Computed values

Formula  Symmetry  Case  Functional  Remark  Result
hydrolysis of the Si–Ge bond in the SiGe cluster model Si(GeH3)(OH)2-GeH3 by H2O in aqueous solution  -  1 extra explicit H2O, pure water with no added etchant, direct, adduct-free  B3LYP-D4/C-PCM  this method missed its lab check; ωB97M-V's barriers for Ge and SiGe are far above those from measured etch rates  Gibbs energy rise at 25 °C (between the two points that set ωB97M-V's barrier) 100.9 kJ/mol
gas-phase ion-pair production with cation rearrangement (e⁻ + SnCl3(OSiH3) → SnCl3⁻ + SiH3O⁺ + e⁻)  -  -  CCSD(T)//ωB97X-D3(BJ)  not checked against measurements  thermochemical threshold energy at 0 K 6.00 eV
hexagonal molybdenum monocarbide  #187  interstitial W diffusion  optB86b-vdW on r²SCAN geometries  not checked against measurements  migration barrier (in all three dimensions) 3.67 eV; solution energy at the highest saddle (against bulk W) 12.47 eV; energy of the true interstitial above the lowest form, where it takes a host atom's site 0.65 eV; migration barrier as a true interstitial, never resting on a host atom's site 3.02 eV
bare monoclinic HfO2(001)  -  Ga atom (bonded to 3 C, and to O of the surface) of intact adsorbed GaEt3, coverage 0.95 per nm²  r²SCAN on r²SCAN+rVV10 geometries  the surface is metastable, as it has a lower form  Bader charge of Ga (ground state) 1.33 e; Bader charge of Ga (with the core hole, counting its charge) 1.60 e; adsorbate's gain of Bader electrons with the core hole (which overstates the charge transfer) 0.21
trigonal Al3Ni2  #164  neutral Ni vacancy defect (Vac_Ni)  r2SCAN  not checked against measurements  formation energy (against bulk Ni) 2.10 eV
amorphous In-Zn-O with In:Zn = 1:2  -  In atom (bonded to 6 O; 3.36 Å from the defect) at an O vacancy holding one H (charge +1; as H on metal; the missing O was bonded to 2 In and 2 Zn; nearest metals Zn at 1.9 Å, In at 2.3 Å, Zn at 2.6 Å, In at 2.7 Å and Zn at 3.1 Å)  HSE06 on r²SCAN geometries  such values missed their lab check, which had only other elements; a learned potential made the glass  quadrupole coupling C_Q of ¹¹⁵In 174 MHz
vacant O site near the junction of HfSiO4 with the (001) surface of Si  -  2.7 Å into the amorphous HfSiO4 from interface 1, the upper (001) face of Si against HfSiO4, at a site bonded to 2 Hf + 1 Si, Fermi level at the VBM of Si, against O2 molecules  HSE06  one site in one model; not checked against measurements  formation energy (charge 0) 6.36 eV
sinoite (disilicon dinitride oxide)  -  Al-B pair (Al_Si–B_Si), charge -1, spin 1/2, about C1 symmetry, nucleus: Al with 1 O at 1.71 Å and 3 N at 1.80 to 1.90 Å, part of the defect, 1.9 Å from the atom with the most spin  r²SCAN on HSE06 geometries  -  net spin on the atom (in its Voronoi cell) -0.002 electrons
reaction Si3H8* → SiH3SiHSiH3* + H* on Si-terminated CoSi2(111) precovered with 2.7 Me-amd per nm²  -  1.49 nm² cell, Me-amd: N,N'-dimethylacetamidinate  harmonic transition-state theory on rev-vdW-DF2  this method missed its lab check on clean surfaces' barriers; the layer has a lower arrangement that the search missed; the surface itself rearranges; the layer rearranges into a higher form than its reference, and a lower one may exist  log10 of the forward rate constant in s⁻¹ (200 °C) 5.9; log10 of the forward rate constant in s⁻¹ (300 °C) 7.0; log10 of the forward rate constant in s⁻¹ (400 °C) 7.8; log10 of the reaction probability per collision from the gas (300 °C, if the layer doesn't block it) -5.7
a single Pt adatom on bare wurtzite ZnO(10-10)  -  -  HSE06+D3(BJ)//r²SCAN+rVV10  the same calculation in r2SCAN+rVV10 missed its lab check on metal adatoms; the adatom is metastable, as it's lower once it enters or rearranges the surface  adsorption energy from the free atom (negative if bound) -2.777 eV
thermal ALD of ZrAl3 on Al-terminated D023-ZrAl3(110) from ZrBr4, then Al(N(CH3)2)3, then H2  -  doses: 10 Pa for 2 s then 100 Pa for 10 s then 100 Pa for 10 s, with 5 s purges  a mean-field microkinetic model on r²SCAN+rVV10//rev-vdW-DF2 (worse than guessing on published processes)  this model missed its lab check; saturation is unsure, as dense layers rebuild the surface; no growth of ZrAl3, with solid ZrC favoured; that may be false, as this functional puts deposition too far uphill  net Al growth per cycle (200 °C) 0.019 atoms/nm²; net Zr growth per cycle (200 °C) 0.025 atoms/nm²
cubic copper  #225  pair of substitutional Rh and F atoms on the Cu sublattice, supercell size: 108 sites  r2SCAN  not checked against measurements; only an order of magnitude, with no vibrational entropy  log10 of the equilibrium pairing constant (the pairs' concentration over the product of the lone atoms', all per host atom, in dilute solution at 100 °C) 0.6; log10 of the equilibrium pairing constant (the pairs' concentration over the product of the lone atoms', all per host atom, in dilute solution at 400 °C) 0.5
volume diffusion of silicon in iridium  -  -  PBEsol  the same calculation in r2SCAN missed its lab check  migration barrier of the pair of substitutional Si and a vacancy on Ir sites 1.88 eV
amorphous W36Si14N50 with one added Sn atom  -  initial guess: largest voids, structure relaxed, mean across sites  RPBE on r²SCAN geometries  not checked against measurements; a learned potential made the glass; an estimate, as the glass settled further at some sites  solution energy (against bulk Sn) 1.28 eV
otherwise saturated H/Si(110) surface  -  reaction CH3* + H* → CH4(g) (recombinative desorption) at two top atoms that face each other across a trough (Si-CH3 and Ge-H), simulation box cross-sectional area: 1.25 nm2  r²SCAN+rVV10  not checked against measurements  reaction energy (to the separated products) 1.70 eV; reaction energy (to the adsorbed products, before desorption) 1.60 eV; desorption energy of the gaseous product 0.10 eV
cubic scandium oxide  #206  N-vacancy pair (N_O–Vac_Sc), charge 0, C1 symmetry, local vibrational mode: the only one, mainly a stretch of O-N  PBEsol at r²SCAN's lattice  its lab check passed, but had no case like this  harmonic wavenumber 1456 cm-1